Simulation summary

Co3Cu3S8 (#166), neutral vacancy on the sulfur sublattice (next to 2 Co and 2 Cu), 28-atom host supercell, chemical potentials taken from the elemental phases by SOGGA (remark: doubtful: it includes the strain energy of another functional's geometry) → ΔEf 1.48 eV
SnPtS3Te (#156), neutral vacancy on the tin sublattice, 24-atom host supercell, chemical potentials taken from the elemental phases by PET-OMat-S (machine-learned potential) (remark: doubtful: it includes the strain energy of another functional's geometry) → ΔEf 0.91 eV
Ta4NbVN6 (#174), neutral vanadium antisite on the tantalum site (site 1 of 3), 36-atom host supercell, chemical potentials taken from the elemental phases by DFT-HSE06 (remark: doubtful: it includes the strain energy of another functional's geometry) → ΔEf 0.48 eV
Pt2S2SeTe (#10), neutral platinum antisite on the tellurium site, 24-atom host supercell, chemical potentials taken from the elemental phases by r²SCAN+rVV10 → ΔEf 0.82 eV
CoNi6Ge4 (#156), neutral vacancy on the germanium sublattice (next to 8 Ni), 33-atom host supercell, chemical potentials taken from the elemental phases by rev-vdW-DF2 (remark: doubtful: it includes the strain energy of another functional's geometry) → ΔEf 2.51 eV
Fe5Pt4Pd (C2/m), neutral Pt-on-Fe antisite (site 2 of 3), 30-atom cell, from the pure elements by DFT-r2SCAN (remark: doubtful: it includes the strain energy of another functional's geometry) → ΔEf 0.35 eV
Sc3Ru2Pt (#164), neutral vacancy on the scandium sublattice (next to 4 Pt and 4 Ru), 36-atom host supercell, chemical potentials taken from the elemental phases by r²SCAN+SOC → ΔEf 4.63 eV
W2MoAl3N6 (#156), neutral vacancy on the nitrogen sublattice (site 4 of 6), 48-atom host supercell, chemical potentials taken from the elemental phases by DFT-PBEsol → ΔEf 2.19 eV
ScNi2Si (#194), neutral vacancy on the nickel sublattice, 32-atom host supercell, chemical potentials taken from the elemental phases by AM05 (remark: doubtful: it includes the strain energy of another functional's geometry) → ΔEf 1.68 eV
NbW3 (#225), neutral niobium antisite on the tungsten site (next to 4 Nb and 4 W), 32-site supercell, μ_W at the W-rich limit by DFT-r2SCAN → ΔEf 0.22 eV
YSc4In3N8 (#10), neutral vacancy on the nitrogen sublattice (next to 3 In, 2 Sc and 1 Y), 32-atom host supercell, chemical potentials taken from the elemental phases by DFT-r2SCAN → ΔEf 2.86 eV
Ba2Zn3Ga4Sn (#115), neutral vacancy on the gallium sublattice (site 1 of 3), 30-atom host supercell, chemical potentials taken from the elemental phases by DFT-PBEsol → ΔEf 1.16 eV
In4Ga3As7 (P1), neutral Ga vacancy (site 3 of 3), 28-atom cell, from the pure elements by r²SCAN+D3(BJ) (remark: doubtful: it includes the strain energy of another functional's geometry) → ΔEf 3.80 eV
Ga2Al2P3As (#5), neutral vacancy on the gallium sublattice, 32-atom host supercell, chemical potentials taken from the elemental phases by r²SCAN-L (remark: doubtful: it includes the strain energy of another functional's geometry) → ΔEf 4.34 eV
Ni12P5 (#2), neutral vacancy on the nickel sublattice (12-fold site), 34-site supercell, μ_P at the P-rich limit by DFT-r2SCAN → ΔEf -0.22 eV
V3PdCu (I4mm), neutral Cu vacancy, 25-atom cell, from the pure elements by PET-MAD-S 1.6 (machine-learned potential) → ΔEf 1.16 eV